First-principles data

At the r2SCAN meta-GGA level, spinel In<sub>5</sub>AgS<sub>8</sub> shows an energy above hull of 0.0 meV/atom, a cohesive energy of 3.47 eV/atom and a density of 4.84 g/cm³. Experiment gives Ag0.5In2.5S4 (alloy, spinel, Fd-3m) a density of 4.92 g/cm³ (X-ray density).
According to r2SCAN meta-GGA, orthorhombic CuLuO<sub>3</sub> in Pnma, #62 has an energy above hull of 47 meV/atom, a cohesive energy of 5.59 eV/atom and a density of 8.80 g/cm³.
At the r2SCAN meta-GGA level, rhombohedral AgAsSe<sub>2</sub> in R-3m, #166 shows an energy above hull of 69 meV/atom, a cohesive energy of 2.78 eV/atom and a density of 6.59 g/cm³.
According to r2SCAN+rVV10, monoclinic Mg(ClO<sub>3</sub>)<sub>2</sub>·2H<sub>2</sub>O in P2<sub>1</sub>/c, #14 has an energy above hull of 56 meV/atom, a cohesive energy of 3.32 eV/atom and a density of 2.35 g/cm³.